{"compound": "wurtzite AlN", "space_group": "P63mc", "system": "Ge on N's site, charge +2, spin 3/2, about C3v symmetry, nucleus: Al with 3 N at 1.84 Å and 1 Ge at 2.40 Å, 2.4 Å from the atom with the most spin, mean of 3 alike", "method": "HSE06 hybrid DFT", "remark": "the isotropic part lacks core polarization", "smallest-magnitude principal component of A(²⁷Al) [MHz]": 7.44, "principal ²⁷Al hyperfine coupling of second-largest magnitude [MHz]": 7.57, "principal ²⁷Al hyperfine coupling of largest magnitude [MHz]": 27.7}
{"compound": "corundum (Al2O3)", "system": "defect pair of a fluorine dopant on an oxygen site and the hydrogen interstitial (F(O)–H(i)), charge -1, spin 1/2, about C1 symmetry, nucleus: Al with 1 H at 1.58 Å and 5 O at 1.88 to 2.15 Å, 3.6 Å from the atom with the most spin", "method": "HSE06 hybrid DFT", "remark": "this charge is never the stable one; the isotropic part lacks core polarization", "smallest-magnitude principal component of A(²⁷Al) [MHz]": 279, "principal ²⁷Al hyperfine coupling of second-largest magnitude [MHz]": 280, "principal ²⁷Al hyperfine coupling of largest magnitude [MHz]": 308}
{"compound": "ordered Hf0.5Zr0.5O2", "space_group": "Pc", "system": "aluminum dopant on a zirconium site (Al(Zr)), polar orthorhombic phase, Hf and Zr in alternate (001) planes, charge 0, spin 1/2, about C1 symmetry, nucleus: Al with 6 O at 1.92 to 2.00 Å, part of the defect, 1.97 Å from the atom with the most spin", "method": "HSE06 hybrid DFT", "remark": "a lower, rearranged state exists; the isotropic part lacks core polarization", "smallest-magnitude principal component of A(²⁷Al) [MHz]": -22.9, "principal ²⁷Al hyperfine coupling of second-largest magnitude [MHz]": -25.6, "principal ²⁷Al hyperfine coupling of largest magnitude [MHz]": -25.9}
{"compound": "rutile TiO2", "space_group": "P42/mnm", "system": "Al on Ti's site, charge 0, spin 1/2, about C1 symmetry, nucleus: Al with 6 O at 1.87 to 1.95 Å, part of the defect, 1.95 Å from the atom with the most spin", "method": "HSE06 hybrid DFT", "remark": "the isotropic part lacks core polarization", "smallest-magnitude principal component of A(²⁷Al) [MHz]": -16.5, "principal ²⁷Al hyperfine coupling of second-largest magnitude [MHz]": -19.6, "principal ²⁷Al hyperfine coupling of largest magnitude [MHz]": -19.8}
{"compound": "rutile SnO2", "space_group": "P42/mnm", "system": "aluminum dopant on a tin site (Al(Sn)), charge +1, spin 1, about C1 symmetry, nucleus: Al with 6 O at 1.84 to 2.10 Å, part of the defect, 2.09 Å from the atom with the most spin", "method": "HSE06 hybrid DFT", "remark": "the isotropic part lacks core polarization", "smallest-magnitude principal component of A(²⁷Al) [MHz]": -12.1, "principal ²⁷Al hyperfine coupling of second-largest magnitude [MHz]": -12.4, "principal ²⁷Al hyperfine coupling of largest magnitude [MHz]": -13.6}
{"compound": "tetragonal SrTiO3", "space_group": "I4/mcm", "system": "Al on Ti's site, charge +1, spin 1, about C1 symmetry, nucleus: Al with 6 O at 1.87 to 1.94 Å, part of the defect, 1.94 Å from the atom with the most spin", "method": "HSE06 hybrid DFT", "remark": "some of the distortion may be the host's own; the isotropic part lacks core polarization", "smallest-magnitude principal component of A(²⁷Al) [MHz]": -17.9, "principal ²⁷Al hyperfine coupling of second-largest magnitude [MHz]": -17.9, "principal ²⁷Al hyperfine coupling of largest magnitude [MHz]": -18.9}
{"compound": "monoclinic HfO2", "space_group": "P21/c", "system": "Al on Hf's site next to N on O's site, charge +1, spin 1/2, on the O site with 3 Hf at a mean 2.08 Å, about C1 symmetry, nucleus: Al with 4 O at 1.86 to 1.89 Å and 1 N at 1.88 Å, part of the defect, 1.88 Å from the atom with the most spin", "method": "HSE06 hybrid DFT", "remark": "this charge is never the stable one; the isotropic part lacks core polarization", "smallest-magnitude principal component of A(²⁷Al) [MHz]": -26.6, "principal ²⁷Al hyperfine coupling of second-largest magnitude [MHz]": -29.9, "principal ²⁷Al hyperfine coupling of largest magnitude [MHz]": -30.4}